With LAK, we obtain for BaSrZnSeO6 [F-43m] (remark: doubtful: it includes the strain energy of another functional's geometry) a ΔE_f of -2.01 eV/atom.
With r²SCAN, we obtain for Br1 I2 Li3 [Imm2, No. 44] a ΔE_f of -1.61 eV/atom.